(001)-oriented ScNb2O6 surface in No. 14, 5.7 Å film by GGA-PBEsol → vacuum work function 4.94 eV
W6Mo in Fmmm, (100) surface, 7.9 Å film by AM05 → vacuum work function 3.69 eV
(001)-oriented Cu2InSi surface in No. 11, 12.5 Å film by N12 → vacuum work function 3.53 eV
(100)-oriented Pt5NiGeSi2 surface in No. 119, 3.9 Å film by HSE → vacuum work function 4.89 eV
(111)-oriented Co3Ni surface in No. 221, 4.0 Å film by rev-vdW-DF2 → vacuum work function 5.28 eV
La2Co2Ge2N in C2/m, (010) surface, 9.8 Å film by GGA-PBEsol → vacuum work function 3.64 eV
(10-10)-oriented LaCu3Ge2 surface in No. 194, 10.6 Å film by DFT-LDA → vacuum work function 4.49 eV
(100)-oriented LaIrZn surface in No. 62, 10.6 Å film by HSE03 → vacuum work function 4.00 eV
(100)-oriented Ti4Mo surface in No. 87, 7.2 Å film by GGA-PBEsol → vacuum work function 3.82 eV
(110)-oriented Ti4AuIn3 surface in No. 123, 4.2 Å film by GGA-PBEsol → vacuum work function 4.23 eV
(110)-oriented MgLa2 surface in No. 123, 5.3 Å film by r²SCAN → vacuum work function 3.07 eV
CsVSe3 in C2221, (110) surface, 19.4 Å film by HISS → vacuum work function 4.21 eV
(110)-oriented Nb2CN surface in No. 36, 8.2 Å film by HSE → vacuum work function 2.84 eV
Mn2Co3Al in Cmmm, (010) surface, 11.9 Å film by HISS → vacuum work function 4.17 eV
(110)-oriented V2WRh surface in No. 123, 4.3 Å film by HISS+SOC → vacuum work function 4.39 eV
(110)-oriented Pt5Ni4 surface in No. 139, 17.0 Å film by GGA-PBEsol → vacuum work function 5.53 eV
SrPtAs, slab cut parallel to the (11-20) plane, about 11 Å thick (on the ordered crystal's own axes), with Na for the outermost Sr by MS1 → vacuum work function 4.25 eV
CuPtSb in Cmce, (110) surface, 9.8 Å film by GGA-PBEsol → vacuum work function 4.64 eV
Rh2Pd in P-3m1, (0001) surface, 6.6 Å film by TASK → vacuum work function 4.70 eV
(100)-oriented BaRuRhP2 surface in No. 119, 7.9 Å film by DFT-LDA → vacuum work function 4.32 eV
(110)-oriented MgRuCoGe surface in No. 216, 14.6 Å film by r²SCAN → vacuum work function 4.24 eV
(110)-oriented V3W surface in No. 225, 8.5 Å film by r²SCAN+SOC → vacuum work function 4.84 eV
(10-11)-oriented PtAg surface in No. 166, 7.2 Å film by HSEsol → vacuum work function 4.97 eV
(101)-oriented CaV2Ga4 surface in No. 139, 8.1 Å film by r²SCAN+SOC → vacuum work function 4.67 eV
(110)-oriented Pt2PdB surface in No. 63, 9.7 Å film by r²SCAN+rVV10 → vacuum work function 5.40 eV
CuSn2 in Fm-3m, (311) surface, 9.6 Å film by HSE → vacuum work function 4.17 eV
MnPd4Al5 in P4/mmm, (101) surface, 11.8 Å film by DFT-LDA → vacuum work function 4.36 eV
(11-20)-oriented Y2PTe surface in No. 166, 8.1 Å film by DFT-LDA → vacuum work function 3.64 eV
ZrSnSe4, sheet by optB86b-vdW → vacuum work function 6.07 eV
(0001)-oriented Mg4NiCu2 surface in No. 166, 7.0 Å film by HISS → vacuum work function 3.29 eV
(100)-oriented FePdP surface in No. 129, 5.4 Å film by r²SCAN+rVV10 → vacuum work function 4.90 eV
SrAu5Zn, slab cut parallel to the (100) plane, about 11 Å thick, with Ag for the outermost Au by GGA-PBEsol → vacuum work function 4.17 eV